Computed values

Task: estimate the PBEsol result for the band of the rock of CH3 bonded to N (the 2nd highest in wavenumber of 3 such; one mode per cell) at the reacting site after the step O-Hf(C5H5)(NMe2)2* → O-HfH(C5H5)(NMe2)* + MeN=CH2 (earlier: HfCp(NMe2)3 binds at O-H and loses NMe2 as HNMe2) on SiO₂(101) (α-cristobalite, 4.9 single silanols/nm²) (slab model with a cell area of 1.6 nm²) (remark: not checked against measurements; the product may have lower forms).
Answer: infrared intensity (per cell, field normal to the surface) 0.0 km/mol

Task: estimate the r²SCAN+rVV10 result for the band of the rock of CH3 bonded to Si (mixed with the bend of OH bonded to two Hf; antisymmetric Si-C stretch of CH3 bonded to Si; the 2nd highest in wavenumber of 3 such; 2 modes per cell) at the reacting site after the step O-H* + SiMe3Cl → O-SiMe3* + HCl on hydroxylated m-HfO₂(1̄11) with 2.3 terminal and 2.3 bridging OH groups per nm² (slab model with a cell area of 1.3 nm²) (remark: not checked against measurements; the product may have lower forms).
Answer: infrared intensity (per cell, field normal to the surface) 7.9 km/mol

Task: estimate the PBEsol result for the band of the symmetric Hf-O stretch of O bonded to C and Hf (one mode per cell) at the reacting site after the step N-H* + Hf(OMe)4 → N-Hf(OMe)3* + MeOH on β-Si₃N₄(0001) with NH₂ and NH coverages of 6.0 and 6.0 nm⁻² (slab model with a cell area of 1.5 nm²) (remark: not checked against measurements; the product may have lower forms; less sure, as it couples to atoms that were held; rough, from few k-points).
Answer: infrared intensity (per cell, summed over both in-plane directions) 1.1 km/mol

Q: What does rev-vdW-DF2 give for the band of the Hf-Cl stretch of Cl bonded to Hf (one mode per cell) at the reacting site after the step HfCl4 → HfCl3* + Cl* on bare Mo(110) surface (slab model with a cell area of 1.1 nm²) (remark: not checked against measurements; the product may have lower forms)?
A: The infrared intensity (per cell, field normal to the surface) is 18 km/mol.

Q: What does PBEsol give for the band of the bend of SiH bonded to three Si (10 modes per cell) at the reacting site before the step Si-H* + MoCl5 → Si-MoCl4* + HCl on (2×1)-reconstructed Si(100) surface with each dimer atom capped by a single H (slab model with a cell area of 1.2 nm²) (remark: not checked against measurements)?
A: The infrared intensity (per cell, field normal to the surface) is 0.6 km/mol.

Task: estimate the PBEsol result for the band of the bend of OH bonded to Al (mixed with the antisymmetric Al-O stretch of OH bonded to three Al; bend of OH bonded to three Al; 7 modes per cell) on hydroxylated α-Al2O3(0001), with 5.1 terminal OH and 5.1 bridging OH per nm² (1.4 nm² cell) (remark: not checked against measurements; rough, from few k-points).
Answer: infrared intensity (per cell, summed over both in-plane directions) 590 km/mol

Q: What does PBEsol give for the band of the rock of CH2 bonded to C and S (mixed with the rock of CH3 bonded to C; one mode per cell) at the reacting site after the step EtSH → SEt* + H* (EtSH dissociates at a bond to H) on bare Cu(111) (0.9 nm² cell) (remark: not checked against measurements; the product may have lower forms)?
A: The infrared intensity (per cell, field normal to the surface) is 1.1 km/mol.

Q: What does PBEsol give for the band of the N-H stretch of NH bonded to Al and Hf (one mode per cell) at the reacting site after the step N-H* + Hf(NEtMe)4 → N-Hf(NEtMe)3* + HNEtMe on AlN(101̄0) with NH₂ and H coadsorbed one per site on all first-layer Al and N atoms respectively (slab model with a cell area of 0.9 nm²) (remark: not checked against measurements; the product may have lower forms; rough, from few k-points)?
A: The infrared intensity (per cell, summed over both in-plane directions) is 12 km/mol.